monolayer WSe2, one impact of a neutral 5 eV H atom, incident along the normal, aimed at a point 0.1 Å from the highest W atom, on a line that passes 1.84 Å from Se at the top and 1.87 Å from Se at the top, slab at 0 K, depths below the host's highest atom, negative above it / r²SCAN molecular dynamics (remark: one trajectory, not a mean) / instantaneous depth of the bombarding particle 12.1 fs into the trajectory 0.45 Å / instantaneous depth of the bombarding particle 14.5 fs into the trajectory -0.19 Å / instantaneous depth of the bombarding particle 16.7 fs into the trajectory -0.82 Å / instantaneous depth of the bombarding particle 18.8 fs into the trajectory -1.44 Å / instantaneous depth of the bombarding particle 20.9 fs into the trajectory -2.06 Å / instantaneous depth of the bombarding particle 23 fs into the trajectory -2.68 Å
gaseous GeH, name: germylidyne radical / binary-encounter-Bethe (BEB) theory on G0W0 levels//ωB97X-D3(BJ) (remark: not checked against measurements) / electron-impact ionization rate constant (Maxwellian EEDF, Te = 2 eV) 6.2e-16 m³/s / electron-impact ionization rate constant (Maxwellian EEDF, Te = 3 eV) 3.3e-15 m³/s / electron-impact ionization rate constant (Maxwellian EEDF, Te = 5 eV) 1.5e-14 m³/s / electron-impact ionization rate constant (Maxwellian EEDF, Te = 10 eV) 5.3e-14 m³/s
amorphous In-Ga oxide (In:Ga = 1:5), O atom (bonded to 1 In and 2 Ga; 2.61 Å from the defect) at interstitial H (charge -1; as H on metal; nearest metals In at 1.8 Å, Ga at 2.5 Å, Ga at 2.7 Å, Ga at 2.9 Å and Ga at 3.0 Å) / LAK on r²SCAN geometries (remark: such values missed their lab check; a learned potential made the glass; usually not the lowest form at this charge) / ¹⁷O quadrupole coupling C_Q (eQV_zz/h) 5.50 MHz
4H-SiC(0001), with one OH on each top Si atom, ordered monolayer of the aminosilane C12H29NSi (O-H* + R-SiMe2(NMe2) → O-SiMe2R* + HNMe2, R = octyl), 3.05 molecules per nm², 1 per cell / BEEF-vdW on rev-vdW-DF2 geometries (remark: not checked against measurements; on the hexagonally stacked one of this polytype's two terraces) / energy of reaction per attached molecule starting from the unfunctionalised substrate and the gas (negative if downhill) -0.35 eV